First-principles data

At the PET-OMat-S (machine-learned potential) level, NiPtCuAl3 (Pmm2) (at 2.5 GPa) shows an atomic volume of 16 Å3/atom. According to DFT-PBEsol, Cu2SnZnO4 (P2/m) (at 16 GPa) has an atomic volume of 11 Å3/atom.